First-principles data

bcc strontium by DFT-PBE → density of states within about 0.2 eV of the Fermi level 1.301 states/eV per atom, mean Fermi velocity 2.726 10⁵ m/s, shear modulus (Hill average) 6.28 GPa, Young's modulus (Hill average) 16.06 GPa, elastic constant C11 14.06 GPa, elastic constant C12 11.14 GPa; vs observed: Sr (fcc, Fm-3m): Young's modulus 16 GPa; Sr (α (fcc), Fm-3m): shear modulus 6.2 GPa
MnP-type nickel monosilicide (No. 62), (001) plane strained biaxially by +3%, remaining dimensions unchanged by DFT-PBEsol → density of states within about 0.2 eV of the Fermi level 0.263 states/eV per atom, energy relative to the unstrained cell 28.37 meV/atom, mean in-plane stress, positive in tension 11.72 GPa
TiAgAl2 (P4/mmm), at 6 GPa by DFT (LDA) → density of states within about 0.2 eV of the Fermi level 0.462 states/eV per atom, mean Fermi velocity 4.713 10⁵ m/s
In2 N1 Sb1 (No. 160), +0.75% strain applied along the [11-20] axis by DFT (r2SCAN) → density of states within about 0.2 eV of the Fermi level 0.295 states/eV per atom, energy relative to the unstrained cell 0.192 meV/atom, uniaxial stress, positive in tension 0.319 GPa
ordered PtGe0.5Si0.5 (No. 31), +1% (010) biaxial strain by DFT-PBE → density of states within about 0.2 eV of the Fermi level 0.254 states/eV per atom, energy relative to the unstrained cell 1.826 meV/atom, mean in-plane stress, positive in tension 1.913 GPa
HfWCSi (R3m), +0.8% biaxial strain in the (0001) plane by r2SCAN+rVV10 → density of states within about 0.2 eV of the Fermi level 0.210 states/eV per atom, mean Fermi velocity 3.568 10⁵ m/s
Hf1 N4 Nb2 Ta1 (No. 10), at 2.5 GPa by DFT (r2SCAN) → density of states within about 0.2 eV of the Fermi level 0.378 states/eV per atom
RuNiAl2 (P4/mmm), +4.5% shear strain between [100] and [001] by DFT-PBEsol → density of states within about 0.2 eV of the Fermi level 0.344 states/eV per atom, mean Fermi velocity 5.349 10⁵ m/s, energy relative to the unstrained cell 9.104 meV/atom, shear stress 5.170 GPa
Ag2 I1 In1 N2 (No. 119), +0.5% (001) biaxial strain by vdW-DF-C09 → density of states within about 0.2 eV of the Fermi level 0.346 states/eV per atom, energy relative to the unstrained cell 0.679 meV/atom, mean in-plane stress, positive in tension 1.113 GPa
IrCo (R-3m) by DFT-PBE (remark: not the ground state) → density of states within about 0.2 eV of the Fermi level 1.425 states/eV per atom, mean Fermi velocity 3.830 10⁵ m/s, spin polarisation near the Fermi level -12.38 %, largest spin moment on one atom 1.520 μB
Mo1 Re1 Te4, nanosheet by DFT (r2SCAN) → density of states within about 0.2 eV of the Fermi level 0.326 states/eV per atom
C3 Sn2 Ta3 Ti2 (No. 156) by DFT-PBEsol → density of states within about 0.2 eV of the Fermi level 0.778 states/eV per atom, spin polarisation near the Fermi level 27.59 %, largest spin moment on one atom 0.534 μB